Calculations on Si on As's site next to a vacancy of Ga in zinc-blende GaAs (F-43m) (charge -1, spin 1/2, about Cs symmetry) with HSE (remark: this charge is never the stable one) yield a combined contribution of all arsenic atoms to the net spin magnetisation of 0.86 electrons, a combined contribution of all gallium atoms to the net spin magnetisation of 0.14 electrons and a combined contribution of all silicon atoms to the net spin magnetisation of 0.00 electrons.